DFT results

Q: What does PBEsol+SOC give for LiFe₃C in Pm3̄m?
A: The N(E) within ~0.4 eV of EF is 0.853 states/eV per atom, the maximum spin magnetic moment on a single atom is 1.747 Bohr magnetons and the maximum absolute local orbital moment is 0.074 Bohr magnetons.

Task: estimate the DFT (PBEsol) result for AuNi₃In in C2/m.
Answer: N(E) within ~0.4 eV of EF 1.074 states/eV per atom

Task: estimate the LDA (VWN) result for the Pt_Rh defect in L12 NbRh₃ (with 8.33% platinum).
Answer: N(E) within ~0.4 eV of EF 0.620 states/eV per atom

Q: What does DFT (PBEsol) give for TaTe₂Se₂ in Pma2?
A: The N(E) within ~0.4 eV of EF is 0.311 states/eV per atom and the mixing enthalpy with respect to P4/mcc TaTe₄ and P4/mcc TaSe₄ is -5.805 meV/atom.

Q: What does MVS give for a neutral Ga vacancy (site 2 of 6) in Ga6N5As in Cm (24-atom cell) (remark: doubtful: a label or description may not fit the structure that was computed)?
A: The N(E) within ~0.4 eV of EF is 0.192 states/eV per atom.

Task: estimate the HSE06 hybrid DFT result for a neutral Ge interstitial in Sn2Si6C7Ge in R3m (48-atom cell).
Answer: N(E) within ~0.4 eV of EF 0.065 states/eV per atom

Q: What does vdW-DF3-opt1 give for the neutral Laᵢ defect in Mg₄La₂NiAu in Amm2 (32-site supercell)?
A: The N(E) within ~0.4 eV of EF is 0.667 states/eV per atom.

Q: What does rMS-RPBEl give for Au substituting for Ag (site 1 of 3) in Ag5Cu4 in R3 (20% Au)?
A: The N(E) within ~0.4 eV of EF is 0.286 states/eV per atom.

Task: estimate the TASK result for the Si_Ge defect (12-fold site) in LaGe₃ in R3̄m (with 11.1% silicon).
Answer: N(E) within ~0.4 eV of EF 0.360 states/eV per atom

Q: What does optB88-vdW give for beta-Cr₂N in P3̄1m?
A: The N(E) within ~0.4 eV of EF is 1.100 states/eV per atom.

Task: estimate the HISS+SOC result for Ga substituting for Si in La4Si2Sb in I-42d (1 in 8).
Answer: N(E) within ~0.4 eV of EF 0.562 states/eV per atom

Task: estimate the vdW-DF2 result for the neutral V_Mg defect (next to 1 Bi, 10 Mg and 1 Nb) in Mg₁₄NbBi in P6̄m2 (48-site supercell).
Answer: N(E) within ~0.4 eV of EF 0.495 states/eV per atom

Q: What does HISS give for the neutral V_Ti defect (site 1 of 2) in Ti₃Al in I4/mmm (36-site supercell)?
A: The N(E) within ~0.4 eV of EF is 0.671 states/eV per atom.

Task: estimate the rev-vdW-DF2 result for the Hf_Zr defect in ZrInSeS in R3m (1 in every 7 substituted) (remark: doubtful: the cells may differ in a second way, such as a distortion that only some of them made, so their differences needn't come from the stated change).
Answer: N(E) within ~0.4 eV of EF 0.395 states/eV per atom

Task: estimate the DFT (PBEsol) result for the Os_Ru defect (site 1 of 3) in Ca₂Ru₃CoGe₄ in P4̄m2 (1 in every 9 substituted) (remark: doubtful: it relaxed to a cell whose proportions differ from the given one's by over 8%).
Answer: N(E) within ~0.4 eV of EF 0.595 states/eV per atom

Q: What does r2SCAN meta-GGA give for the neutral V_Hf defect in ordered Hf₀.₅Zr₀.₅N in P6̄m2 (48-site supercell)?
A: The N(E) within ~0.4 eV of EF is 0.250 states/eV per atom.